Simulation summary

Crystal, Case, Method, Ga–P distance to the leaving group [Å]
the first intermediate in the aqueous oxidation of the Ga-P bond of Ga(OH)2(H2O)-PH2 (a cluster model of GaP) by H2O2, "2 further explicit waters, etchant at 1 mol/L, multistep oxidation; at this point: with the bond whole and a new group other than water on the metal", B3LYP-D4/C-PCM, 2.327